First-principles data

At the r²SCAN level, Mn<sub>3</sub>V<sub>9</sub>Si<sub>4</sub> (Pm-3m, no. 221) (remark: doubtful) shows a mean atomic volume of 13 Å³/atom.
At the PBEsol level, a neutral N interstitial in Zr10In3Bi3 (P-62m) (32-atom cell) shows a DOS within ~0.4 eV of E<sub>F</sub> of 0.692 states/eV per atom.
According to r²SCAN, Nb substituting for Cu in Cu3AsS4 (P-43m) (1 in 12) has a substitution energy E<sub>sub</sub> of -1.4 eV.
At the LDA level, W<sub>2</sub>MoCo<sub>3</sub> (Pmm2, no. 25) (remark: doubtful: it includes the strain energy of another functional's geometry) shows a formation energy from the elements of 0.1 eV/atom.
At the SevenNet-0 (machine-learned potential) level, LiAlSnSe<sub>4</sub> (Imma, no. 74) shows a θ<sub>D</sub>^el of 213.8 K.
At the r²SCAN+SOC level, a Bi dopant on a Si site (Bi<sub>Si</sub>) (site 6 of 7) in Si<sub>7</sub>C<sub>3</sub>Ge<sub>4</sub> (P1, no. 1) (1 out of 14) (remark: doubtful: it includes the strain energy of another functional's geometry) shows a substitution energy E<sub>sub</sub> of 2.0 eV.
At the LDA level, an I dopant on a Se site (I<sub>Se</sub>) in Zr<sub>3</sub>S<sub>5</sub>Se (P1, no. 1) (1 out of 4) (remark: doubtful: it includes the strain energy of another functional's geometry) shows a substitution energy E<sub>sub</sub> of -0.3 eV.
According to HSE06, a Fe dopant on a Nb site (Fe<sub>Nb</sub>) (site 2 of 2) in TaNb<sub>2</sub>MoS<sub>8</sub> (P1, no. 1) (1 out of 4) (remark: doubtful: the cells may be in different spin or electronic states, so their differences needn't come from the stated change) has a DOS within ~0.4 eV of E<sub>F</sub> of 0.207 states/eV per atom.
At the HSE06 level, InBiO<sub>4</sub> (Cmmm, no. 65) shows a conduction-band effective mass of 0.14 m₀.
At the MACE-MPA-0 (machine-learned potential) level, Rh<sub>2</sub>NiGa<sub>3</sub> (P4/mmm, no. 123) shows a lowest zone-centre optic mode frequency (negative when imaginary) of 76.48 cm^-1.
At the HSE06 level, a (110) slab of Co<sub>3</sub>Zn (P4/mmm, no. 123) (d<sub>slab</sub> = 8.9 Å) (remark: doubtful: it includes the strain energy of another functional's geometry) shows a surface energy γ of 1.4 J m⁻².
At the BEEF-vdW level, a neutral W-on-Nb antisite (site 4 of 6) in Nb14WRh (Cmmm) (32-atom cell, from the pure elements) (remark: doubtful: it includes the strain energy of another functional's geometry) shows a formation energy of 0.2 eV.